Calculations on a vacancy of Si in ZrSiO4 in I41/amd (charge -3, spin 1/2, about Cs symmetry, nucleus: Zr with 8 O at 2.06 to 2.27 Å, 2.06 Å from the atom with the most spin) with HSE06 (remark: this charge is never the stable one; the isotropic part lacks core polarization) yield a b(⁹¹Zr) (axial hf coupling, A∥ = a + 2b) of -2.88 MHz.

With LAK on r²SCAN geometries, we obtain for an O atom (bonded to 1 In, 1 Ga and 2 Zn at 1.85 to 2.24 Å) in glassy InGaZnO4 (pristine, quenched model 2) (remark: such values missed their lab check; a learned potential made the glass; the sign means little, as η is near 1) a C_Q (e²qQ/h) of ¹⁷O of -2.57 MHz.